formula, symmetry, system, theory, "superconducting temperature by anisotropic Eliashberg theory in r2SCAN, with any correction for spin-orbit coupling [K]"
Sc3SeS2, "P-3m1, No. 164", spin-orbit: if heavy, anisotropic Eliashberg theory in r2SCAN, 7.4